Computed values

| Crystal | Space group | experiment | Functional | Remark | Result |
|---|---|---|---|---|---|
| Ti3Ta5V16 | P-43m | - | r2SCAN meta-GGA | the magnetic order is undecided | largest atomic moment 0.20 μB; magnetisation 0.15 T; size of the spin polarisation at Fermi level 33 %; lead of parallel spins over the best other order 2 meV per magnetic atom |
| Ni6BAs2 | P-62m | - | r2SCAN meta-GGA | - | formation energy -0.27 eV/atom |
| AgMn2O4 | Imma | - | r²SCAN+U | - | magnetic moment 1.00 μB/atom |
| Fe2GeO4 | Fd-3m | optical gap 2.3 eV (spinel, single crystal, approximate, optical absorption edge) | r²SCAN+U | - | calculated least direct gap 1.67 eV |
| Cs2CuB2O5 | Cc | - | r²SCAN+rVV10 | - | density 4.63 g/cm³; energy above competing phases 99 meV/atom; cohesive energy 5.29 eV/atom |
| Cs3RbAl4Cl16 | Pm | - | DD-r²SCANH with spin-orbit coupling | - | calculated band gap 9.19 eV |
| Li3PaSe4 | P2/c | - | r²SCAN+rVV10 | - | volume 21.8 Å³/atom |
| ThPt5Ge | R-3m | - | r2SCAN meta-GGA | - | formation energy -0.81 eV/atom |